r2SCAN predicts that an O atom (bonded to 1 Ga and 2 Zn at 1.80 to 1.92 Å) in low-density a-InGaZnO₄ (ρ = 5.24 g/cm³) (defect-free, quenched sample 8) (remark: such values missed their lab check; a learned potential made the glass) has an oxygen-17 quadrupolar coupling C_Q of -4.33 MHz and a η_Q of 0.71.